Simulation summary

With GGA-PBEsol, we obtain for Mn_Al substitution at the Σ3 (111)[1$\bar{1}$0] STGB in CsCl-type NiAl (1.76 solute atoms per nm²) a moment on the Mn solute atom of 3.48 Bohr magnetons. Calculations on Mn_Ru substitution at the Σ3 (112)[1$\bar{1}$0] STGB in CsCl-type RuAl (2.29 solute atoms per nm²) with GGA-PBEsol yield a moment on the Mn solute atom of 2.97 Bohr magnetons.